Q: What does DFT-PBEsol give for AgCNS (C2/c) (+6.75% shear strain between [100] and [010]) (remark: doubtful: it relaxed to a cell whose proportions differ from the given one's by over 8%)?
A: The hole mass (harmonic mean over directions) is 1.076 m_e, the energy relative to the unstrained cell is 4.122 meV/atom and the shear stress is 1.125 GPa.

Q: What does rev-vdW-DF2 give for In$_2$SeS (Cm)?
A: The hole mass (harmonic mean over directions) is 0.304 m_e, the shear modulus (Hill average) is 17.48 GPa, the Young's modulus (Hill average) is 44.13 GPa and the Poisson's ratio (Hill average) is 0.262.

Q: What does DFT-PBEsol give for lithium scandium indium sulfide (Li$_2$ScInS$_4$) (P222$_1$) (remark: doubtful)?
A: The hole mass (harmonic mean over directions) is 1.333 m_e.

Q: What does DFT-PBEsol give for CaGaAsO (P6$_3$mc) (+1.5% shear strain between [0001] and [1-100])?
A: The hole mass (harmonic mean over directions) is 0.210 m_e, the energy relative to the unstrained cell is 0.401 meV/atom and the shear stress is 0.460 GPa.

Q: What does DFT-r2SCAN give for BaSrCa2As2O (I4mm)?
A: The hole mass (harmonic mean over directions) is 0.324 m_e.

Q: What does DFT-PBEsol give for HfAsO$_4$F (C2/m) (remark: doubtful)?
A: The hole mass (harmonic mean over directions) is 3.723 m_e.

Q: What does DFT-r2SCAN give for copper cobalt iodide (Cu$_2$CoI$_4$) (Fmm2)?
A: The hole mass (harmonic mean over directions) is 0.809 m_e and the largest spin moment on one atom is 2.395 μB.

Q: What does mBJ give for barium tungsten oxide (Ba$_3$WO$_6$) (Fm$\bar{3}$m) (remark: doubtful)?
A: The hole mass (harmonic mean over directions) is 3.175 m_e.

Task: estimate the DFT-r2SCAN result for Zn3Hg5S8 (Pm).
Answer: hole mass (harmonic mean over directions) 0.230 m_e

Q: What does DFT-r2SCAN give for LuBiO3 (R3c) (remark: doubtful)?
A: The hole mass (harmonic mean over directions) is 6.381 m_e.

Q: What does DFT-PBEsol give for Rb$_4$Te$_3$Se (Pm) (+3% biaxial strain in the (001) plane)?
A: The hole mass (harmonic mean over directions) is 0.607 m_e, the energy relative to the unstrained cell is 4.951 meV/atom and the mean in-plane stress, positive in tension is 0.671 GPa.

Q: What does DFT-r2SCAN give for 8H-ZnS (-2.4% biaxial strain in the (11-20) plane)?
A: The hole mass (harmonic mean over directions) is 0.446 m_e, the energy relative to the unstrained cell is 10.11 meV/atom and the mean in-plane stress, positive in tension is -3.291 GPa.
Experimentally, unstrained ZnS (wurtzite, P63mc) has a hole mass of 0.6 m_e.